Simulation summary

r2SCAN gives the (100) Ni3Ge4 surface in #12 (Ge-terminated, with Ni beneath) a work function of 4.5 eV.
r2SCAN gives the (0001) Co2AuGe4 surface in #166 (Ge-terminated, with Co beneath) a work function of 4.6 eV.
r2SCAN predicts that the (100) YMgAu2 surface in #225 (terminated by half a layer of Au, with YMg beneath) has a work function of 4.1 eV.
r2SCAN gives the (110) surface of La3Ni2B2N3 in I4/mmm (ending in La3B2N3 over 2 Ni) a work function of 1.8 eV.
r2SCAN predicts that the (111) Heusler Ni2ZrIn surface (Zr-terminated, with Ni beneath) has a work function of 2.8 eV.
r2SCAN predicts that the (110) B2 MnNi surface (MnNi-terminated, with MnNi beneath) has a work function of 4.6 eV.
r2SCAN gives the (001) SrMgAu2Ga surface in #119 (Sr-terminated, with Au beneath) a work function of 2.3 eV.
r2SCAN gives the (001) HfTi3N surface in #31 (N-terminated, with HfTi3 beneath) a work function of 4.5 eV.